Calculated properties

* thermal ALD of iridium on (100)-oriented iridium by sequential exposure to Ir(C$_2$H$_4$)$_2$(acetylacetonate) and H$_2$O, doses: 10 Pa for 2 s then 100 Pa for 10 s, with 5 s purges, acac: acetylacetonate: a mean-field microkinetic model on optB88-vdW//rev-vdW-DF2 (worse than guessing on published processes) (remark: this model missed its lab check; the precursor already loosens a ligand as it lands; the model has no sink for the precursor's carbon, so any that stays limits growth; no growth of Ir, with solid C favoured; that may be false, as this functional puts deposition too far uphill) net Ir growth per cycle (100 °C) 0.00 atoms/nm²